DFT results

* monoclinic Cd16CrMg8Se32Zn7 in #5: r²SCAN+rVV10 mean atomic volume 26.2 A^3/atom